Relaxed structures from a DFT study of Be on B's site next to interstitial H in BAs (F-43m)

They can include metastable forms and reference structures, such as a clean host or a free molecule. Learned potentials proposed many of the starting structures, and made any amorphous part.

A periodic cell (As128B127BeH), relaxed in HSE06:
257
Lattice="-9.5423 9.5423 9.5423 9.5423 -9.5423 9.5423 9.5423 9.5423 -9.5423" pbc="T T T"
As 8.349 8.352 -8.349
B 9.541 7.16 -7.156
B 7.155 9.544 -7.156
As 8.349 5.971 -5.961
B 4.768 4.772 -4.77
B 7.153 7.16 -4.771
B 4.77 9.545 -4.772
B 4.77 14.312 -4.771
B 9.548 4.799 -4.745
As 3.576 3.576 -3.577
As 8.351 3.58 -3.577
As 13.136 3.58 -3.562
As 5.964 5.963 -3.578
As 10.734 5.984 -3.56
As 8.35 8.351 -3.577
As 5.97 10.736 -3.585
As 3.581 13.118 -3.579
B 4.761 2.384 -2.375
B 9.543 2.386 -2.384
B 14.323 2.388 -2.375
B 7.157 4.77 -2.385
B 11.93 4.775 -2.382
B 4.772 7.156 -2.387
B 9.543 7.169 -2.374
B 2.389 9.539 -2.39
B 7.158 9.543 -2.387
B 4.783 11.925 -2.396
B 2.388 14.313 -2.386
As 3.572 1.192 -1.187
As 8.348 1.193 -1.192
As 13.122 1.195 -1.191
As 1.192 3.578 -1.192
As 5.962 3.578 -1.192
As 10.736 3.58 -1.192
As 3.579 5.961 -1.195
As 8.351 5.965 -1.192
As 5.968 8.347 -1.195
As 3.599 10.731 -1.211
As 1.207 13.106 -1.197
B -0.001 0.001 0
B 4.77 0 0.002
B 9.54 0.001 0.001
B 14.312 0.002 0.002
B 2.382 2.385 0.003
B 7.156 2.386 0
B 11.927 2.386 0.001
B 0 4.771 0
B 4.772 4.77 0
B 9.543 4.771 0
B 2.387 7.153 -0.003
B 7.159 7.155 0
B 4.778 9.537 -0.003
B 2.416 11.91 -0.023
B 0.038 14.324 -0.01
B 4.771 14.311 0.003
As 1.242 10.676 1.122
As 3.581 -1.192 1.195
As 8.349 -1.192 1.193
As 13.108 -1.181 1.193
As 1.191 1.193 1.194
As 5.964 1.194 1.193
As 10.731 1.196 1.193
As 15.506 1.194 1.193
As -1.192 3.579 1.194
As 3.577 3.578 1.193
As 8.35 3.578 1.193
As 13.12 3.579 1.193
As 1.193 5.963 1.192
As 5.969 5.958 1.193
As 10.734 5.964 1.193
As -1.191 8.349 1.191
As 3.594 8.334 1.191
As 8.349 8.35 1.194
As 5.965 10.734 1.193
As 3.578 13.118 1.196
As 1.207 15.511 1.208
H -1.223 12.097 2.216
B 4.783 -2.375 2.388
B 9.541 -2.385 2.386
B 14.291 -2.366 2.388
B 2.385 0 2.385
B 7.16 0.004 2.386
B 11.921 0.007 2.386
B -0.001 2.386 2.384
B 4.77 2.386 2.385
B 9.541 2.387 2.386
B 14.313 2.386 2.386
B -2.386 4.771 2.385
B 2.385 4.771 2.385
B 7.159 4.768 2.385
B 11.924 4.768 2.386
B 4.781 7.147 2.383
B 0 7.155 2.385
B 9.542 7.157 2.386
B 2.406 9.523 2.37
B 7.157 9.542 2.386
B 4.773 11.927 2.386
B 2.416 14.336 2.404
Be 0.129 11.863 2.45
As 3.599 -3.56 3.583
As 8.349 -3.579 3.578
As 13.116 -3.577 3.578
As 1.194 -1.191 3.58
As 5.97 -1.186 3.578
As 10.733 -1.192 3.578
As 15.502 -1.188 3.578
As -1.192 1.193 3.577
As 3.577 1.193 3.577
As 8.351 1.195 3.578
As 13.119 1.195 3.578
As -3.578 3.578 3.578
As 1.189 3.579 3.575
As 5.964 3.578 3.577
As 10.733 3.578 3.578
As -1.194 5.964 3.578
As 3.58 5.962 3.577
As 8.349 5.964 3.578
As 13.115 5.958 3.579
As 1.198 8.347 3.574
As 5.963 8.35 3.577
As 10.734 8.349 3.579
As 3.574 10.739 3.575
As 8.349 10.734 3.58
As 1.242 13.192 3.637
As -1.237 10.659 3.654
B 4.778 -4.768 4.776
B 2.389 -2.381 4.775
B 7.158 -2.384 4.771
B 11.925 -2.387 4.771
B -0.001 0.001 4.771
B 4.77 0.001 4.769
B 9.541 0 4.771
B -2.382 2.386 4.767
B 2.378 2.385 4.765
B 7.155 2.385 4.77
B 11.927 2.386 4.771
B -0.002 4.771 4.77
B 4.77 4.77 4.769
B 9.541 4.772 4.771
B -2.387 7.152 4.773
B 2.386 7.155 4.769
B 7.156 7.158 4.769
B 11.926 7.155 4.772
B -4.775 9.54 4.774
B 0.009 9.508 4.805
B 4.768 9.545 4.768
B -2.402 11.919 4.793
B 2.406 11.944 4.791
As 8.349 -5.965 5.964
As 5.968 -3.576 5.967
As 10.733 -3.585 5.957
As 3.579 -1.189 5.966
As 8.35 -1.194 5.962
As 13.122 -1.195 5.961
As 1.191 1.193 5.963
As 5.96 1.193 5.959
As 10.737 1.191 5.962
As -1.193 3.578 5.963
As 3.566 3.579 5.953
As 8.349 3.578 5.961
As -3.58 5.961 5.966
As 1.19 5.964 5.963
As 5.961 5.968 5.96
As 10.735 5.962 5.964
As -5.967 8.348 5.966
As -1.193 8.33 5.983
As 8.348 8.35 5.964
As 3.576 8.352 5.962
As -3.594 10.735 5.98
As 1.198 10.739 5.967
As 5.963 10.737 5.964
B 9.543 -2.397 7.145
B 4.749 2.383 7.137
B 7.152 4.771 7.15
B 9.542 -7.157 7.157
B 7.159 -4.771 7.159
B 11.927 -4.773 7.155
B 4.772 -2.384 7.158
B 2.383 0.001 7.158
B 7.153 0 7.153
B -0.002 2.385 7.156
B 9.541 2.385 7.153
B -2.386 4.769 7.159
B 2.38 4.771 7.153
B -0.002 7.144 7.169
B -4.772 7.155 7.158
B 4.768 7.159 7.155
B 9.545 7.158 7.155
B -7.158 9.542 7.158
B -2.387 9.54 7.161
B 2.386 9.544 7.159
B 7.156 9.544 7.155
As 8.349 -8.349 8.35
As 8.351 -3.579 8.349
As 10.734 -1.211 8.33
As 3.573 1.193 8.348
As 8.349 1.19 8.343
As -3.578 3.577 8.35
As 1.19 3.578 8.349
As 5.927 3.583 8.314
As 3.569 5.969 8.345
As 8.346 5.967 8.346
As 1.19 8.351 8.35
As 5.961 8.354 8.346
As 5.969 -5.964 8.355
As 3.579 -3.576 8.353
As 1.191 -1.186 8.357
As 5.964 -1.193 8.351
As -1.193 1.193 8.35
As -5.963 5.962 8.352
As -1.193 5.957 8.357
As -8.35 8.349 8.352
As -3.58 8.348 8.353
B 7.159 -7.156 9.545
B 4.772 -4.771 9.544
B 2.384 -2.384 9.544
B 7.157 -2.386 9.544
B -0.001 0.004 9.546
B 4.768 -0.001 9.542
B 9.548 -0.026 9.514
B -2.386 2.385 9.543
B 2.382 2.386 9.542
B 7.105 2.388 9.49
B -0.002 4.766 9.547
B 4.758 4.777 9.537
B -7.154 7.157 9.543
B -2.386 7.155 9.545
B 2.38 7.16 9.543
B 7.152 7.164 9.543
As 8.208 3.694 10.62
As 5.962 -3.579 10.736
As 3.576 -1.194 10.737
As 1.191 1.194 10.738
As 5.957 1.192 10.737
As -1.194 3.575 10.738
As 3.573 3.58 10.733
As -3.578 5.964 10.737
As 1.19 5.964 10.736
As 5.927 6 10.731
B 4.761 -2.396 11.929
B 2.384 0 11.929
B 7.141 -0.022 11.937
B -0.001 2.383 11.93
B 4.765 2.387 11.927
B -2.386 4.77 11.929
B 2.382 4.772 11.928
B 7.105 4.824 11.926
As 5.948 -1.209 13.121
As 3.576 1.191 13.122
As -3.578 3.579 13.122
As 1.191 3.576 13.12
As 5.957 3.577 13.121
B 0 -0.001 14.315
B -2.386 2.385 14.314
B 2.384 2.385 14.314
B -0.001 4.767 14.31
As 1.192 1.192 15.507

A periodic cell (As128B127BeH, charge -2), relaxed in HSE06:
257
Lattice="-9.5423 9.5423 9.5423 9.5423 -9.5423 9.5423 9.5423 9.5423 -9.5423" pbc="T T T"
As 8.345 8.357 -8.346
B 9.501 7.143 -7.145
B 7.137 9.498 -7.138
As 8.346 5.951 -5.95
As 13.113 5.966 -5.967
As 10.719 8.341 -5.974
As 8.34 10.717 -5.974
As 5.967 13.113 -5.968
As 5.946 8.348 -5.947
B 4.764 4.766 -4.765
B 9.534 4.758 -4.758
B 7.149 7.151 -4.766
B 11.919 7.16 -4.775
B 4.756 9.534 -4.757
B 9.54 9.539 -4.776
B 7.161 11.918 -4.776
As 8.349 3.572 -3.57
As 13.119 3.578 -3.579
As 5.962 5.962 -3.575
As 10.732 5.962 -3.58
As 8.348 8.347 -3.581
As 3.57 8.35 -3.57
As 5.961 10.732 -3.58
As 3.579 13.121 -3.58
B 4.794 2.402 -2.368
B 9.541 2.381 -2.38
B 14.313 2.386 -2.388
B 2.384 4.776 -2.385
B 7.168 4.781 -2.38
B 11.926 4.772 -2.386
B 4.77 7.158 -2.383
B 9.546 7.161 -2.386
B 2.381 9.541 -2.381
B 7.157 9.542 -2.387
B 4.771 11.926 -2.388
B 2.386 14.313 -2.386
As 8.348 1.192 -1.191
As 1.196 3.579 -1.197
As 5.981 3.596 -1.193
As 10.736 3.577 -1.193
As 3.582 5.967 -1.192
As 8.357 5.972 -1.193
As 1.192 8.349 -1.193
As 5.965 8.352 -1.194
As 3.575 10.736 -1.195
As 1.19 13.124 -1.19
As 1.213 17.784 -1.214
As 3.626 1.238 -1.147
B 4.793 0.018 0.018
B 9.542 0.002 -0.002
B 14.317 -0.003 0.002
B 7.161 2.39 0.005
B 11.93 2.381 -0.005
B 16.696 2.377 -0.002
B 2.453 2.455 0.046
B 0.005 4.773 -0.005
B 4.796 4.797 0.005
B 9.546 4.774 0
B 2.387 7.158 0.001
B 7.167 7.167 0.001
B 0.004 9.542 -0.005
B 4.767 9.544 -0.005
B 2.383 11.929 -0.002
B -0.007 14.311 0.006
B 4.771 14.311 -0.007
B 2.37 16.661 0.026
As 8.348 -1.187 1.188
As 13.122 -1.195 1.194
As 1.249 1.241 1.208
As 5.979 1.194 1.209
As 10.736 1.192 1.191
As 15.516 1.175 1.201
As -1.188 3.57 1.187
As 3.614 3.63 1.213
As 8.354 3.581 1.195
As 13.124 3.569 1.186
As 1.196 5.964 1.193
As 5.979 5.98 1.195
As 10.738 5.964 1.193
As -1.184 8.349 1.183
As 3.579 8.351 1.193
As 8.353 8.355 1.194
As 1.192 10.736 1.192
As 5.956 10.736 1.185
As -1.198 13.118 1.197
As 3.572 13.123 1.192
As 1.177 15.495 1.22
B 4.763 -2.38 2.38
B 9.54 -2.375 2.375
B 14.308 -2.392 2.392
B 2.383 -0.002 2.391
B 7.167 0.006 2.396
B 11.929 0 2.385
B 0.002 2.377 2.388
B 4.782 2.396 2.393
B 9.546 2.385 2.386
B 14.318 2.376 2.381
B -2.381 4.764 2.38
B 2.395 4.788 2.399
B 7.163 4.777 2.39
B 11.934 4.759 2.373
B 0.004 7.156 2.383
B 4.775 7.163 2.389
B 9.548 7.161 2.388
B -2.37 9.537 2.369
B 2.385 9.543 2.385
B 7.146 9.549 2.374
B -0.002 11.925 2.388
B 4.764 11.93 2.379
B -2.394 14.308 2.393
B 2.374 14.303 2.396
As 8.346 -3.562 3.562
As 13.116 -3.58 3.579
As 5.961 -1.189 3.575
As 10.735 -1.191 3.577
As 3.58 1.193 3.577
As 8.356 1.194 3.585
As 13.122 1.19 3.581
As 1.194 3.579 3.577
As 5.971 3.583 3.586
As 10.738 3.576 3.576
As 13.12 5.949 3.564
As -1.189 5.96 3.575
As 3.58 5.975 3.589
As 8.355 5.968 3.583
As -3.555 8.35 3.554
As 1.193 8.35 3.579
As 5.966 8.353 3.581
As -1.193 10.733 3.577
As 3.576 10.736 3.578
As 8.333 10.737 3.563
As -3.583 13.115 3.582
As 1.189 13.113 3.588
As 5.955 13.125 3.571
B 9.536 -4.745 4.745
B -4.736 9.525 4.735
B 4.764 -4.766 4.767
B 7.152 -2.379 4.767
B 11.925 -2.384 4.772
B 4.772 0.004 4.771
B 9.546 0.002 4.774
B 2.387 2.386 4.77
B 7.162 2.388 4.777
B 11.929 2.384 4.77
B -4.766 4.766 4.766
B 0.005 4.77 4.77
B 4.774 4.776 4.777
B 9.549 4.768 4.771
B -2.38 7.152 4.765
B 2.388 7.165 4.779
B 7.161 7.162 4.778
B 0 9.541 4.772
B 4.77 9.546 4.77
B -2.387 11.923 4.776
B 2.383 11.923 4.775
As 8.329 -5.912 5.927
As -5.902 8.318 5.901
As 5.952 -3.567 5.961
As 10.733 -3.576 5.96
As 3.572 -1.19 5.96
As 8.349 -1.191 5.963
As 1.191 1.189 5.959
As 5.964 1.193 5.965
As 10.736 1.194 5.967
As -1.187 3.569 5.96
As 3.578 3.578 5.964
As 8.35 3.581 5.969
As -3.565 5.949 5.964
As 1.194 5.965 5.965
As 5.966 5.966 5.971
As 10.734 5.964 5.962
As -1.194 8.348 5.963
As 3.582 8.353 5.97
As 8.357 8.353 5.971
As -3.582 10.732 5.963
As 1.192 10.732 5.968
As 5.964 10.735 5.961
As -5.969 13.113 5.968
B 9.495 -7.087 7.089
B 7.142 -4.754 7.146
B -2.374 4.759 7.15
B -4.754 7.141 7.137
Be -7.129 9.534 7.128
B 4.763 -2.378 7.153
B 9.541 -2.385 7.154
B 2.383 0.001 7.155
B 7.157 0.001 7.157
B 0.004 2.381 7.154
B 4.766 2.381 7.158
B 9.543 2.387 7.159
B 2.386 4.772 7.158
B 7.146 4.761 7.168
B 9.515 7.119 7.172
B 0 7.158 7.156
B 4.775 7.16 7.165
B -2.387 9.541 7.156
B 2.387 9.543 7.158
B 7.151 9.54 7.159
As 5.965 -5.964 8.348
As 3.577 -3.577 8.348
As 8.348 -3.578 8.346
As 1.194 -1.191 8.348
As 5.962 -1.192 8.348
As -1.192 1.192 8.347
As 3.574 1.19 8.349
As 8.349 1.194 8.35
As -3.577 3.576 8.346
As 1.192 3.577 8.348
As -5.963 5.964 8.349
As -1.194 5.964 8.346
As -3.585 8.352 8.346
As 1.193 8.351 8.348
As 3.582 10.732 8.35
As 5.953 3.571 8.352
As 3.579 5.962 8.352
As 8.322 5.953 8.364
As 5.974 8.341 8.365
H -8.409 10.622 8.408
B -9.107 9.937 9.106
B 4.771 -4.772 9.536
B 2.386 -2.385 9.541
B 7.158 -2.386 9.538
B 0.001 0.002 9.542
B 4.77 -0.001 9.542
B -2.387 2.385 9.538
B 2.379 2.381 9.543
B 7.154 2.383 9.543
B -0.001 4.774 9.538
B 4.757 4.758 9.55
B -2.389 7.161 9.536
B 2.385 7.161 9.538
B 7.144 7.143 9.583
As 5.967 -3.583 10.73
As 3.579 -1.194 10.735
As 1.19 1.192 10.736
As 5.964 1.191 10.734
As -1.196 3.581 10.73
As 3.569 3.572 10.734
As -3.584 5.968 10.729
As 1.192 5.972 10.726
As 5.95 5.951 10.737
As -5.972 8.353 10.726
B 4.776 -2.39 11.922
B 2.386 -0.001 11.928
B -0.005 2.39 11.923
B 4.766 2.38 11.929
B -2.391 4.777 11.921
B 2.379 4.781 11.916
As 1.195 -1.19 13.127
As 3.578 1.19 13.123
As 1.192 3.596 13.102
B 2.404 -2.402 14.295
B -0.019 0.019 14.291
B -2.394 2.396 14.302
B 2.367 2.402 14.29
As 1.147 1.238 15.458
As -1.209 1.241 17.835

A periodic cell (As128B127BeH), relaxed in DD-r2SCAN (10.7% exact exchange):
257
Lattice="-9.5466 9.5466 9.5466 9.5466 -9.5466 9.5466 9.5466 9.5466 -9.5466" pbc="T T T"
As 8.353 8.356 -8.353
B 9.546 7.163 -7.159
B 7.159 9.548 -7.16
As 8.353 5.973 -5.964
B 4.771 4.774 -4.772
B 7.157 7.163 -4.774
B 4.773 9.549 -4.774
B 4.773 14.318 -4.773
B 9.553 4.801 -4.748
As 3.578 3.578 -3.578
As 8.355 3.581 -3.579
As 13.143 3.581 -3.563
As 5.967 5.966 -3.58
As 10.739 5.986 -3.562
As 8.354 8.355 -3.579
As 5.973 10.74 -3.586
As 3.583 13.124 -3.581
B 4.763 2.385 -2.377
B 9.547 2.387 -2.385
B 14.33 2.389 -2.376
B 7.161 4.772 -2.386
B 11.935 4.777 -2.383
B 4.774 7.159 -2.388
B 9.548 7.172 -2.375
B 2.39 9.543 -2.391
B 7.161 9.547 -2.388
B 4.786 11.93 -2.397
B 2.389 14.319 -2.387
As 3.574 1.193 -1.187
As 8.353 1.194 -1.193
As 13.128 1.195 -1.191
As 1.193 3.579 -1.193
As 5.965 3.579 -1.192
As 10.741 3.581 -1.192
As 3.581 5.964 -1.195
As 8.355 5.967 -1.192
As 5.971 8.35 -1.195
As 3.601 10.736 -1.211
As 1.208 13.112 -1.197
B -0.001 0.001 0
B 4.773 0 0.002
B 9.545 0.001 0.001
B 14.318 0.002 0.002
B 2.383 2.386 0.003
B 7.16 2.387 0
B 11.933 2.387 0.001
B 0.001 4.773 0
B 4.774 4.772 0
B 9.547 4.773 0.001
B 2.389 7.156 -0.003
B 7.162 7.158 0
B 4.78 9.542 -0.003
B 2.417 11.915 -0.022
B 0.038 14.331 -0.01
B 4.774 14.317 0.003
As 1.243 10.681 1.124
As 3.583 -1.192 1.196
As 8.353 -1.193 1.194
As 13.114 -1.182 1.193
As 1.192 1.194 1.194
As 5.967 1.194 1.194
As 10.737 1.197 1.193
As 15.513 1.195 1.194
As -1.193 3.58 1.194
As 3.579 3.58 1.193
As 8.354 3.579 1.193
As 13.126 3.58 1.194
As 1.194 5.966 1.192
As 5.972 5.961 1.193
As 10.739 5.966 1.194
As 3.596 8.337 1.192
As -1.191 8.352 1.192
As 8.353 8.353 1.194
As 5.968 10.739 1.193
As 3.581 13.124 1.197
As 1.208 15.517 1.208
H -1.214 12.111 2.209
B 4.786 -2.376 2.39
B 9.545 -2.386 2.387
B 14.298 -2.367 2.389
B 2.386 0 2.386
B 7.163 0.004 2.387
B 11.926 0.007 2.387
B -0.001 2.387 2.385
B 4.773 2.386 2.386
B 9.545 2.388 2.387
B 14.319 2.387 2.387
B -2.387 4.773 2.387
B 2.386 4.773 2.386
B 7.163 4.77 2.386
B 11.93 4.771 2.387
B 4.784 7.15 2.384
B 0.001 7.158 2.387
B 9.546 7.16 2.387
B 2.408 9.527 2.371
B 7.16 9.546 2.387
B 4.776 11.933 2.387
B 2.417 14.342 2.405
Be 0.134 11.863 2.457
As 3.601 -3.562 3.584
As 8.353 -3.58 3.58
As 13.122 -3.579 3.58
As 1.195 -1.192 3.582
As 5.973 -1.187 3.58
As 10.738 -1.193 3.58
As 15.51 -1.189 3.58
As -1.192 1.194 3.578
As 3.578 1.194 3.578
As 8.355 1.195 3.58
As 13.125 1.195 3.58
As -3.58 3.58 3.58
As 1.19 3.58 3.577
As 5.967 3.579 3.579
As 10.738 3.579 3.58
As -1.194 5.966 3.58
As 3.582 5.965 3.578
As 8.353 5.967 3.58
As 13.121 5.961 3.581
As 1.198 8.351 3.577
As 5.966 8.354 3.579
As 3.577 10.743 3.577
As 8.353 10.738 3.582
As 1.243 13.196 3.639
As -1.237 10.665 3.655
B 4.78 -4.77 4.779
B 2.39 -2.382 4.777
B 7.161 -2.385 4.773
B 11.931 -2.388 4.773
B -0.001 0 4.773
B 4.773 0.001 4.771
B 9.546 0 4.773
B -2.383 2.387 4.77
B 2.38 2.386 4.767
B 7.159 2.386 4.772
B 11.933 2.387 4.773
B -0.002 4.773 4.772
B 4.772 4.772 4.771
B 9.546 4.774 4.773
B -2.388 7.155 4.776
B 2.388 7.158 4.772
B 7.16 7.162 4.771
B 11.932 7.158 4.774
B -4.777 9.544 4.776
B 0.008 9.513 4.808
B 4.771 9.55 4.771
B -2.402 11.924 4.795
B 2.408 11.949 4.793
As 8.353 -5.967 5.967
As 5.971 -3.578 5.97
As 10.738 -3.587 5.96
As 3.581 -1.19 5.969
As 8.354 -1.194 5.965
As 13.128 -1.195 5.963
As 1.192 1.194 5.966
As 5.963 1.194 5.962
As 10.742 1.191 5.965
As -1.194 3.58 5.966
As 3.568 3.58 5.955
As 8.353 3.58 5.964
As -3.581 5.963 5.969
As 1.191 5.966 5.966
As 5.964 5.97 5.962
As 10.74 5.964 5.967
As -1.193 8.334 5.986
As -5.969 8.351 5.969
As 3.578 8.356 5.964
As 8.352 8.353 5.967
As -3.595 10.74 5.983
As 1.198 10.744 5.97
As 5.966 10.741 5.967
B 9.548 -2.398 7.149
B 4.751 2.384 7.14
B 9.546 -7.16 7.16
B 7.162 -4.774 7.162
B 11.932 -4.775 7.159
B 4.774 -2.385 7.162
B 2.384 0.001 7.161
B 7.157 0 7.157
B -0.001 2.386 7.16
B 9.546 2.386 7.157
B -2.386 4.771 7.162
B 2.381 4.773 7.157
B 7.155 4.773 7.153
B -0.001 7.148 7.172
B -4.774 7.159 7.162
B 4.771 7.162 7.158
B 9.55 7.162 7.159
B -7.161 9.546 7.162
B -2.388 9.544 7.165
B 2.388 9.549 7.162
B 7.16 9.549 7.159
As 10.739 -1.211 8.334
As 8.353 1.191 8.347
As 5.929 3.585 8.317
As 3.57 5.972 8.349
As 8.349 5.97 8.35
As 5.964 8.358 8.35
As 8.353 -8.353 8.354
As 5.972 -5.966 8.359
As 3.581 -3.578 8.357
As 8.355 -3.581 8.353
As 1.192 -1.187 8.36
As 5.967 -1.193 8.355
As -1.193 1.193 8.354
As 3.575 1.193 8.352
As -3.579 3.578 8.354
As 1.191 3.58 8.353
As -5.965 5.964 8.356
As -1.194 5.959 8.361
As -8.353 8.353 8.356
As -3.581 8.351 8.357
As 1.191 8.354 8.354
B 7.163 -7.159 9.55
B 4.774 -4.773 9.548
B 2.386 -2.385 9.548
B 7.161 -2.387 9.548
B 4.771 -0.001 9.546
B 9.553 -0.025 9.52
B -2.386 2.386 9.548
B 2.383 2.387 9.546
B 7.107 2.389 9.493
B 4.76 4.779 9.541
B -7.157 7.16 9.548
B -2.387 7.158 9.549
B 2.381 7.163 9.547
B 7.155 7.167 9.547
B -0.001 0.003 9.551
B -0.001 4.769 9.551
As 8.21 3.696 10.624
As 5.965 -3.581 10.741
As 3.578 -1.195 10.742
As 1.192 1.194 10.743
As 5.96 1.193 10.742
As -1.194 3.577 10.743
As 3.574 3.582 10.738
As -3.579 5.967 10.742
As 1.191 5.967 10.741
As 5.929 6.003 10.736
B 4.763 -2.397 11.935
B 2.385 0 11.934
B 7.145 -0.022 11.943
B -0.001 2.385 11.936
B 4.767 2.388 11.932
B -2.386 4.773 11.935
B 2.383 4.774 11.934
B 7.107 4.827 11.931
As 1.193 -1.194 13.128
As 5.951 -1.209 13.127
As 3.578 1.192 13.128
As -3.579 3.58 13.128
As 1.192 3.578 13.126
As 5.96 3.578 13.127
B 0 -0.001 14.321
B -2.386 2.387 14.321
B 2.385 2.386 14.32
B -0.001 4.769 14.317
As 1.193 1.192 15.514
